Calculated properties

Task: estimate the r2SCAN result for HgBa5 (C2/m).
Answer: density 4.29 g cm⁻³, E_coh per atom 1.99 eV/atom and D(EF) 0.91 per eV per atom

Q: What does r2SCAN give for FeAl3Si2 (Pbcn)?
A: The density is 3.76 g cm⁻³, the decomposition energy (negative if stable) is 16 meV/atom, the E_coh per atom is 4.28 eV/atom and the D(EF) is 0.29 per eV per atom.

Task: estimate the r2SCAN result for ZnNaP (P4/nmm).
Answer: density 3.55 g cm⁻³, decomposition energy (negative if stable) 21 meV/atom and E_coh per atom 2.51 eV/atom

Q: What does r2SCAN give for HgPd5Se (P4/mmm)?
A: The density is 11.52 g cm⁻³, the decomposition energy (negative if stable) is -18 meV/atom and the D(EF) is 0.34 per eV per atom.